| compound | symmetry | theory | G_VRH [GPa] | E_VRH [GPa] | Poisson's ratio (Hill) | polycrystalline longitudinal elastic wave velocity vl [km s⁻¹] | aggregate shear-wave velocity VS [km s⁻¹] | θD^el [K] |
|---|---|---|---|---|---|---|---|---|
| Al2GaPdIr2Zr3 | Amm2, no. 38 | PET-MAD-S 1.6 (machine-learned potential) | 55.40 | 147.9 | 0.335 | 4.849 | 2.418 | 312.3 |